When Ce2AuP2O (space group P-1, no. 2) is calculated with r2SCAN, the closest P–P contact distance is 2.21 Å, the shortest Ce–O bond length is 2.38 Å and the shortest Au–P bond length is 2.40 Å.

When PuOBr (space group P4/nmm) is calculated with r2SCAN, the shortest Pu–O bond length is 2.33 Å and the shortest Pu–Br bond length is 3.22 Å.

When Sr4RhNbO8 (space group Cmmm) is calculated with r2SCAN, the shortest Nb–O bond length is 1.94 Å, the shortest Rh–O bond length is 1.99 Å and the shortest Sr–O bond length is 2.39 Å.

We ran r2SCAN on Zn4BeS5 (space group I-4m2) and found that its shortest Be–S bond length is 2.17 Å and its shortest Zn–S bond length is 2.32 Å.

When Sr2Ir3O8 (space group C2/m) is calculated with r2SCAN, the shortest Ir–O bond length is 1.98 Å and the shortest Sr–O bond length is 2.43 Å.

When Rb2TiO3 (rubidium metatitanate) (space group Cmce, no. 64) is calculated with r2SCAN, the shortest Ti–O bond length is 1.77 Å and the shortest Rb–O bond length is 2.85 Å.

We ran r2SCAN+U+rVV10 on CdI2-type cobaltous bromide and found that its shortest Co–Br bond length is 2.60 Å.

When shandite-type Rh3Pb2Se2 is calculated with r2SCAN, the shortest Rh–Se bond length is 2.43 Å and the shortest Rh–Pb bond length is 2.88 Å.

When ZnSnAs2 (zinc tin diarsenide) (space group P-4m2, no. 115) is calculated with r2SCAN+rVV10, the shortest Zn–As bond length is 2.45 Å and the shortest Sn–As bond length is 2.62 Å.

When CaSmCuO3Cl (space group P4/nmm, no. 129) is calculated with r2SCAN, the shortest Cu–O bond length is 1.94 Å, the shortest Sm–O bond length is 2.29 Å, the shortest Ca–O bond length is 2.47 Å and the shortest Cu–Cl bond length is 2.72 Å.

When AlGeTe (space group R-3m) is calculated with r2SCAN+rVV10, the shortest Al–Ge bond length is 2.45 Å and the shortest Al–Te bond length is 2.66 Å.

We ran r2SCAN on Ag2CdZn3Ga2S8 (space group P1, no. 1) and found that its shortest Ga–S bond length is 2.27 Å, its shortest Zn–S bond length is 2.31 Å, its shortest Cd–S bond length is 2.51 Å and its shortest Ag–S bond length is 2.52 Å.